Task: estimate the B3LYP-D4/C-PCM result for transition state 1 of the Zr(OH)3-OZr(OH)3 + H2PO4⁻ reaction in water (Zr–O scission, cluster model of ZrO2) (3 further explicit waters, etchant at 1 mol/L, a path on which the metal first binds the new group; at this point: Zr-O forms and H transfer).
Answer: Zr-O distance (bond to the leaving group) 2.155 Å, magnitude of the imaginary frequency 48 cm-1, Zr-O distance (forming bond) 3.272 Å and angle between the forming bond and the bond to the leaving group 75 degrees